First-principles data

Compound  Case  Method  Remark  Result
pristine Al(111)  surface Al atom (bonded to 9 Al, and to Ge of the adsorbate; 0.2 Å above the adsorbate-free surface's top heavy atom) beside the adsorbed product of the step GeH4 → GeH3* + H*, surface coverage 0.91 nm⁻²  PBEsol ΔSCF on r²SCAN+rVV10 geometries  its lab check passed, but had no case like this; the product may have lower forms  BE(Al 2p3/2) relative to the Fermi edge with single-line experimental calibration 72.77 eV; ΔEB(Al 2p3/2) relative to the substrate line 0.12 eV
β-Si3N4(0001):F,NH (6.0 and 6.0 nm⁻²)  Al atom (bonded to 3 C, and to F of the surface) of intact adsorbed AlEt3, surface coverage 0.67 nm⁻²  HSE06 ΔSCF on r²SCAN+rVV10 geometries  its lab check passed, but had no case like this; its calibration, in a metal, may not carry over; at best metastable, as a reacted form is lower  Al 2p3/2 core ionization energy (relative to the vacuum level of the surface with no adsorbate, calibrated using one experimental peak) 77.62 eV